Relaxed structures from a DFT study of interstitial O at the Si core of the 90° Shockley partial in SiC (F-43m)

They can include metastable forms and reference structures, such as a clean host or a free molecule. Learned potentials proposed many of the starting structures, and made any amorphous part.

The defect in the dipole's cell (C288OSi288), relaxed in r2SCAN:
577
Lattice="15.0888 -15.1411 0.0158 16.9147 15.1411 -0.0209 0 0 12.3218" pbc="T T T"
Si 17.443 -12.283 0.013
C 12.051 -10.41 0.011
Si 13.833 -9.774 0.01
C 8.443 -7.874 0.018
C 13.822 -7.879 0.007
Si 15.607 -7.251 0.006
C 15.647 -5.36 0.004
C 20.928 -5.385 0.005
Si 22.7 -4.792 0.021
Si 6.589 -4.697 0.013
Si 17.435 -4.733 0.002
C 22.755 -2.905 0.023
C 27.841 -2.921 0.007
C 6.498 -2.818 0.009
Si 2.859 -2.194 0.011
Si 14.05 -2.189 0.001
C 2.589 -0.306 0.033
C 14.341 -0.305 0.002
Si 0.79 0.322 0.005
Si 5.904 0.365 0.011
Si 11.246 0.495 0.032
C 16.299 2.216 -0.004
C 27.265 2.16 0.006
Si 18.096 2.846 -0.007
Si 29.039 2.833 -0.006
Si 12.86 2.909 -0.005
C 18.161 4.736 0
C 23.552 4.687 0.029
C 12.877 4.766 0.002
Si 25.353 5.338 0.005
Si 14.639 5.38 0
Si 19.956 5.357 0.004
C 9.337 7.228 -0.003
C 14.637 7.255 0.004
C 19.966 7.253 0.002
Si 11.101 7.843 0.018
Si 16.4 7.888 -0.001
Si 21.753 7.889 0.007
C 11.079 9.707 0.046
C 16.358 9.774 -0.004
C 21.721 9.786 -0.003
Si 12.823 10.351 0.005
Si 18.121 10.409 -0.007
C 18.018 12.298 -0.014
Si 14.464 12.906 -0.017
Si 23.548 2.76 0.065
Si 24.523 -2.327 0.169
O 9.764 -0.023 0.196
C 25.056 -0.502 0.605
Si 8.579 0.447 1.228
C 26.588 -0.495 1.316
C 13.044 -12.933 1.548
C 14.733 -10.403 1.55
C 20.021 -10.365 1.534
Si 16.501 -9.769 1.549
C 11.13 -7.88 1.548
C 16.49 -7.882 1.545
C 21.774 -7.888 1.538
Si 18.26 -7.25 1.544
Si 23.545 -7.302 1.549
Si 12.929 -7.248 1.548
C 18.294 -5.369 1.542
C 7.545 -5.295 1.549
C 12.968 -5.346 1.547
Si 20.069 -4.756 1.544
Si 9.362 -4.651 1.512
Si 14.775 -4.726 1.545
C 20.155 -2.871 1.538
C 14.889 -2.833 1.546
C 9.401 -2.729 1.456
Si 16.708 -2.202 1.538
Si 11.343 -2.133 1.519
C 22.179 -0.383 1.489
C 16.962 -0.316 1.527
Si 18.781 0.312 1.498
Si 30.163 0.313 1.513
C 3.241 2.231 1.538
C 13.675 2.228 1.543
C 18.974 2.201 1.528
C 8.444 2.283 1.466
Si 20.805 2.807 1.533
Si 4.962 2.909 1.521
Si 10.209 2.906 1.52
Si 15.448 2.856 1.54
C 15.504 4.74 1.541
C 20.852 4.712 1.543
C 26.244 4.671 1.54
C 10.217 4.763 1.529
Si 6.69 5.396 1.508
Si 11.987 5.369 1.541
Si 17.282 5.371 1.54
C 17.291 7.26 1.54
C 22.667 7.255 1.55
Si 13.745 7.868 1.546
Si 19.07 7.892 1.54
C 13.709 9.745 1.548
C 19.034 9.787 1.536
Si 15.457 10.393 1.536
Si 20.812 10.431 1.536
C 15.362 12.278 1.525
Si 17.099 12.93 1.525
C 16.873 14.822 1.522
Si 14.805 -12.293 1.552
Si 11.13 -9.798 1.553
Si 7.544 -7.225 1.56
C 23.542 -5.453 1.558
Si 25.29 -4.844 1.624
C 3.806 -2.815 1.558
Si 21.929 -2.274 1.553
Si 26.963 -2.332 1.554
Si 5.588 -2.142 1.568
C 5.265 -0.257 1.633
C 11.836 -0.277 1.599
Si 3.437 0.344 1.578
Si 13.572 0.337 1.581
Si 26.268 2.731 1.552
Si 22.657 5.333 1.568
C 11.985 7.232 1.554
C 25.263 -3 1.713
C 24.387 2.109 1.656
Si 23.925 0.232 1.869
C 9.085 -0.275 2.911
Si 8.598 -2.11 3.03
C 29.27 -0.336 3.012
Si 21.352 0.268 3.019
Si 27.397 0.265 2.964
Si 7.575 2.941 3.019
C 7.578 4.793 3.041
C 15.703 -12.924 3.092
Si 17.452 -12.283 3.097
C 12.047 -10.418 3.09
C 17.389 -10.4 3.089
Si 13.831 -9.778 3.088
Si 19.144 -9.759 3.084
C 8.442 -7.878 3.097
C 13.822 -7.883 3.086
C 19.13 -7.888 3.083
Si 15.607 -7.254 3.085
Si 20.894 -7.278 3.08
Si 10.236 -7.224 3.085
C 15.648 -5.364 3.083
C 20.905 -5.42 3.084
C 10.256 -5.296 3.074
Si 22.671 -4.851 3.091
Si 12.081 -4.697 3.085
Si 17.435 -4.735 3.082
Si 6.647 -4.632 3.094
C 22.679 -3.023 3.088
C 27.844 -2.906 3.102
C 12.168 -2.797 3.091
C 17.543 -2.848 3.079
C 6.637 -2.661 3.093
Si 2.853 -2.197 3.092
Si 14.036 -2.189 3.09
Si 19.334 -2.224 3.076
C 2.594 -0.307 3.1
C 14.342 -0.309 3.124
C 19.561 -0.336 3.056
Si 0.802 0.324 3.077
Si 16.137 0.324 3.091
Si 10.878 0.355 3.071
C 11.023 2.237 3.061
C 16.302 2.213 3.079
C 21.666 2.158 3.096
C 27.24 2.165 3.065
C 5.815 2.353 3.069
Si 18.101 2.843 3.073
Si 29.027 2.822 3.062
Si 12.8 2.855 3.074
C 12.849 4.733 3.081
C 18.165 4.737 3.078
C 23.549 4.685 3.129
Si 25.353 5.333 3.087
Si 9.343 5.385 3.068
Si 14.622 5.362 3.08
Si 19.962 5.361 3.082
C 9.339 7.24 3.079
C 14.628 7.242 3.084
C 19.977 7.266 3.08
Si 11.106 7.84 3.1
Si 16.395 7.882 3.08
Si 21.771 7.909 3.085
C 11.089 9.693 3.128
C 16.355 9.769 3.077
C 21.758 9.833 3.076
Si 12.823 10.354 3.094
Si 18.118 10.406 3.074
C 18.014 12.295 3.066
Si 14.459 12.916 3.056
Si 5.989 0.502 3.217
Si 23.537 2.76 3.185
Si 24.359 -2.351 3.265
C 23.85 -0.516 3.729
Si 8.103 0.507 4.272
C 22.314 -0.504 4.403
C 26.731 -0.381 4.548
C 13.03 -12.936 4.624
Si 14.8 -12.298 4.63
C 14.729 -10.407 4.63
C 20.026 -10.364 4.632
Si 11.148 -9.776 4.631
Si 16.499 -9.772 4.629
C 11.139 -7.868 4.625
C 16.487 -7.886 4.626
C 21.778 -7.886 4.62
Si 18.258 -7.255 4.623
Si 23.547 -7.292 4.635
Si 7.543 -7.226 4.638
Si 12.935 -7.244 4.625
C 18.289 -5.377 4.622
C 23.545 -5.436 4.643
C 7.547 -5.294 4.634
C 12.973 -5.347 4.62
Si 20.063 -4.77 4.622
Si 9.364 -4.658 4.627
Si 14.778 -4.729 4.622
C 20.142 -2.896 4.619
C 3.799 -2.828 4.625
C 14.894 -2.842 4.622
C 9.402 -2.731 4.628
Si 21.912 -2.332 4.61
Si 26.957 -2.274 4.632
Si 11.299 -2.15 4.647
Si 16.709 -2.205 4.619
Si 5.568 -2.142 4.631
C 16.964 -0.32 4.623
Si 3.405 0.337 4.65
Si 13.45 0.34 4.643
Si 18.761 0.315 4.603
Si 30.141 0.31 4.572
C 3.246 2.231 4.624
C 13.644 2.221 4.619
C 18.961 2.206 4.617
C 8.436 2.317 4.554
Si 15.432 2.847 4.615
Si 20.785 2.821 4.621
Si 26.338 2.81 4.638
Si 4.972 2.91 4.623
Si 10.195 2.897 4.599
C 15.497 4.734 4.619
C 20.844 4.722 4.627
C 26.279 4.715 4.623
C 10.216 4.761 4.607
Si 22.651 5.345 4.649
Si 6.697 5.394 4.595
Si 11.984 5.366 4.625
Si 17.278 5.366 4.618
C 11.986 7.231 4.637
C 17.289 7.256 4.619
C 22.665 7.263 4.631
Si 13.746 7.864 4.626
Si 19.069 7.888 4.62
C 13.713 9.739 4.627
C 19.033 9.782 4.614
Si 15.457 10.395 4.616
Si 20.811 10.425 4.615
C 15.362 12.285 4.603
Si 17.1 12.932 4.603
C 16.872 14.824 4.588
Si 25.3 -4.831 4.682
C 25.277 -2.979 4.739
C 5.154 -0.279 4.689
C 11.58 -0.267 4.682
C 24.559 2.142 4.741
Si 24.989 0.258 4.953
C 7.819 -0.28 5.983
Si 21.527 0.259 6.047
Si 8.317 -2.134 6.103
C 19.655 -0.34 6.099
C 29.351 -0.34 6.126
Si 16.112 0.323 6.147
Si 27.562 0.264 6.082
C 21.699 2.159 6.137
C 5.869 2.258 6.149
Si 7.586 2.93 6.11
C 7.578 4.785 6.13
Si 9.344 5.381 6.148
C 18.023 12.299 6.147
Si 14.464 12.907 6.143
C 15.7 -12.925 6.171
Si 17.45 -12.283 6.174
C 12.051 -10.41 6.172
C 17.39 -10.396 6.169
Si 13.833 -9.775 6.171
Si 19.144 -9.743 6.164
C 8.443 -7.874 6.179
C 13.822 -7.88 6.167
C 19.136 -7.87 6.164
Si 15.607 -7.253 6.166
Si 20.906 -7.26 6.162
Si 10.241 -7.234 6.167
C 15.648 -5.364 6.164
C 20.929 -5.386 6.166
C 10.272 -5.321 6.155
Si 22.701 -4.792 6.182
Si 6.598 -4.689 6.175
Si 12.092 -4.712 6.161
Si 17.436 -4.735 6.162
C 22.755 -2.906 6.184
C 27.841 -2.919 6.168
C 6.52 -2.799 6.17
C 12.201 -2.82 6.157
C 17.548 -2.847 6.158
Si 2.866 -2.193 6.174
Si 14.042 -2.198 6.159
Si 19.347 -2.222 6.15
C 2.601 -0.307 6.194
C 14.31 -0.314 6.156
Si 0.797 0.323 6.165
Si 6.04 0.364 6.187
C 16.289 2.212 6.156
C 27.264 2.16 6.167
C 11.073 2.342 6.153
Si 18.09 2.844 6.153
Si 23.549 2.759 6.226
Si 29.038 2.833 6.155
Si 12.828 2.895 6.159
C 18.158 4.735 6.16
C 23.552 4.687 6.19
C 12.869 4.761 6.164
Si 25.353 5.337 6.166
Si 14.632 5.376 6.162
Si 19.954 5.357 6.165
C 9.34 7.236 6.157
C 14.636 7.253 6.166
C 19.967 7.256 6.163
Si 11.103 7.847 6.179
Si 16.4 7.888 6.16
Si 21.756 7.892 6.168
C 11.08 9.71 6.207
C 16.359 9.774 6.157
C 21.728 9.794 6.159
Si 12.824 10.352 6.166
Si 18.123 10.41 6.154
Si 24.524 -2.327 6.33
Si 10.918 0.496 6.296
C 25.056 -0.502 6.766
Si 8.818 0.502 7.357
C 26.588 -0.495 7.477
C 9.412 -2.721 7.618
C 22.18 -0.383 7.649
C 8.45 2.315 7.636
C 13.044 -12.933 7.707
Si 14.805 -12.292 7.71
C 14.733 -10.403 7.709
C 20.026 -10.367 7.692
Si 11.129 -9.798 7.714
Si 16.501 -9.769 7.708
C 11.129 -7.879 7.71
C 16.49 -7.883 7.706
C 21.775 -7.888 7.7
Si 12.93 -7.25 7.708
Si 18.261 -7.25 7.704
Si 23.546 -7.301 7.711
Si 7.545 -7.222 7.722
C 23.542 -5.452 7.72
C 12.969 -5.35 7.706
C 18.294 -5.369 7.703
C 7.549 -5.288 7.712
Si 20.07 -4.756 7.705
Si 9.368 -4.651 7.674
Si 14.776 -4.73 7.704
C 20.155 -2.871 7.699
C 3.816 -2.81 7.718
C 14.891 -2.839 7.7
Si 21.929 -2.275 7.714
Si 26.963 -2.331 7.715
Si 16.71 -2.204 7.694
Si 5.602 -2.139 7.734
Si 11.346 -2.148 7.684
C 11.774 -0.298 7.739
C 16.969 -0.319 7.673
Si 3.463 0.345 7.725
Si 13.523 0.328 7.709
Si 18.784 0.311 7.651
Si 30.162 0.313 7.67
C 3.251 2.231 7.695
C 13.658 2.219 7.698
C 18.975 2.201 7.685
Si 26.268 2.731 7.713
Si 20.805 2.807 7.692
Si 4.975 2.904 7.681
Si 10.202 2.942 7.688
Si 15.437 2.851 7.698
C 15.5 4.737 7.701
C 20.852 4.713 7.703
C 26.244 4.672 7.701
C 10.221 4.79 7.7
Si 22.658 5.334 7.728
Si 6.695 5.396 7.672
Si 11.99 5.377 7.704
Si 17.28 5.37 7.7
C 11.988 7.239 7.716
C 17.291 7.26 7.701
C 22.669 7.258 7.711
Si 13.746 7.871 7.707
Si 19.071 7.893 7.701
C 13.71 9.747 7.709
C 19.037 9.789 7.697
Si 15.458 10.394 7.697
Si 20.817 10.435 7.698
C 15.363 12.279 7.684
Si 17.099 12.931 7.684
C 16.869 14.822 7.675
Si 25.291 -4.843 7.785
C 5.317 -0.254 7.775
C 24.387 2.109 7.817
C 25.263 -2.999 7.875
Si 23.926 0.232 8.03
C 9.108 -0.267 9.109
Si 27.397 0.265 9.124
C 15.702 -12.924 9.248
C 17.388 -10.399 9.247
Si 13.831 -9.778 9.249
Si 19.144 -9.759 9.241
C 13.822 -7.883 9.247
C 19.129 -7.887 9.243
Si 15.607 -7.254 9.246
Si 20.895 -7.278 9.242
Si 10.236 -7.221 9.248
C 15.648 -5.364 9.244
C 20.905 -5.42 9.245
C 10.257 -5.29 9.237
Si 12.084 -4.701 9.245
Si 17.434 -4.734 9.242
C 22.679 -3.023 9.25
C 12.178 -2.807 9.247
C 17.543 -2.846 9.238
Si 2.852 -2.197 9.249
Si 14.044 -2.19 9.24
Si 19.334 -2.223 9.236
Si 8.607 -2.092 9.197
C 2.588 -0.307 9.236
C 14.368 -0.311 9.234
C 19.561 -0.335 9.214
C 29.27 -0.336 9.171
Si 0.799 0.324 9.225
Si 16.151 0.324 9.227
Si 21.352 0.269 9.178
C 11.026 2.236 9.221
C 16.307 2.214 9.231
C 27.24 2.165 9.226
C 5.812 2.353 9.233
Si 18.103 2.844 9.23
Si 29.027 2.823 9.222
Si 7.574 2.933 9.187
Si 12.803 2.854 9.235
C 12.851 4.733 9.243
C 18.167 4.738 9.237
C 7.578 4.791 9.208
Si 25.353 5.334 9.248
Si 9.341 5.388 9.237
Si 14.623 5.363 9.241
Si 19.963 5.362 9.242
C 9.338 7.243 9.244
C 14.629 7.243 9.245
C 19.979 7.268 9.241
Si 16.395 7.882 9.241
Si 21.773 7.911 9.247
C 16.355 9.769 9.237
C 21.76 9.835 9.238
Si 18.118 10.406 9.235
C 18.013 12.294 9.225
Si 14.459 12.916 9.216
Si 17.451 -12.283 9.251
C 12.048 -10.418 9.251
C 8.443 -7.877 9.259
Si 22.67 -4.85 9.253
Si 6.65 -4.627 9.259
C 27.844 -2.906 9.263
C 6.64 -2.658 9.259
Si 10.905 0.349 9.252
C 21.667 2.158 9.256
Si 23.537 2.76 9.346
C 23.549 4.686 9.289
Si 11.105 7.841 9.262
C 11.089 9.694 9.289
Si 12.823 10.355 9.255
Si 24.359 -2.351 9.427
Si 5.992 0.5 9.379
C 23.85 -0.516 9.891
Si 8.065 0.492 10.467
C 22.312 -0.504 10.565
C 26.732 -0.381 10.709
Si 30.142 0.31 10.731
C 8.432 2.304 10.726
C 16.874 14.825 10.744
C 13.03 -12.937 10.784
Si 14.799 -12.298 10.789
C 14.729 -10.407 10.79
C 20.02 -10.362 10.79
Si 11.148 -9.775 10.791
Si 16.498 -9.772 10.788
C 11.14 -7.866 10.786
C 16.487 -7.885 10.787
C 21.776 -7.887 10.783
Si 18.257 -7.254 10.783
Si 23.545 -7.292 10.799
Si 7.545 -7.223 10.799
Si 12.935 -7.243 10.787
C 18.288 -5.375 10.784
C 23.544 -5.436 10.806
C 7.549 -5.292 10.797
C 12.974 -5.346 10.783
Si 20.062 -4.769 10.783
Si 25.299 -4.832 10.844
Si 14.778 -4.726 10.784
Si 9.364 -4.643 10.793
C 20.14 -2.894 10.78
C 3.79 -2.833 10.785
C 14.895 -2.836 10.781
C 9.405 -2.708 10.796
Si 21.911 -2.331 10.772
Si 26.957 -2.275 10.793
Si 16.71 -2.201 10.779
Si 5.555 -2.14 10.793
Si 11.331 -2.14 10.804
C 5.09 -0.281 10.813
C 11.762 -0.273 10.778
C 16.965 -0.315 10.776
Si 3.368 0.338 10.792
Si 13.55 0.338 10.759
Si 18.762 0.317 10.761
C 3.232 2.232 10.78
C 13.672 2.226 10.772
C 18.963 2.207 10.775
Si 20.786 2.822 10.781
Si 26.338 2.81 10.799
Si 4.958 2.913 10.779
Si 10.197 2.879 10.76
Si 15.45 2.853 10.772
C 10.216 4.749 10.772
C 15.504 4.739 10.779
C 20.846 4.723 10.787
C 26.279 4.716 10.784
Si 22.652 5.346 10.81
Si 6.693 5.392 10.757
Si 11.984 5.363 10.784
Si 17.283 5.368 10.778
C 11.985 7.229 10.798
C 17.29 7.257 10.78
C 22.666 7.264 10.792
Si 13.745 7.864 10.787
Si 19.069 7.888 10.781
C 13.712 9.738 10.788
C 19.03 9.78 10.775
Si 15.457 10.395 10.776
Si 20.807 10.423 10.776
C 15.361 12.284 10.763
Si 17.1 12.932 10.762
C 25.277 -2.979 10.9
C 24.559 2.143 10.902
Si 24.989 0.258 11.115
C 7.576 -0.299 12.162
Si 21.524 0.26 12.209
Si 27.563 0.264 12.243
C 15.695 -12.925 12.333
C 17.387 -10.396 12.33
Si 19.141 -9.742 12.325
C 19.134 -7.869 12.325
Si 20.905 -7.259 12.323
Si 10.241 -7.231 12.327
C 10.272 -5.317 12.316
Si 12.091 -4.707 12.324
C 12.206 -2.812 12.321
C 17.546 -2.843 12.321
Si 19.345 -2.221 12.312
Si 8.284 -2.111 12.267
C 19.649 -0.338 12.262
C 29.354 -0.34 12.288
Si 16.13 0.327 12.313
C 21.698 2.159 12.298
C 5.836 2.262 12.308
C 11.113 2.323 12.308
Si 7.568 2.914 12.265
C 7.57 4.774 12.293
Si 9.338 5.37 12.307
